DFT results

* pristine molybdenum (110) substrate, C atom (bonded to 3 H and C; one of 3 alike) of intact adsorbed tBuCOOH, surface concentration Γ = 0.89 nm⁻²: RPBE ΔSCF on r2SCAN+rVV10 geometries (remark: not checked against measurements) core-level C 1s binding-energy shift (relative to C bonded to 3 H and C in gaseous tBuCOOH, a mean over 3 such atoms, after adding the adsorbate-free surface's work function) -1.54 eV